Computed values

| Crystal | System | Method | Calculated direct band gap [eV] |
|---|---|---|---|
| BiSbSTe₂ | 2D form, parallel-stacked bilayer, Te on top of Sb | HSE06@PBE | 0.974 |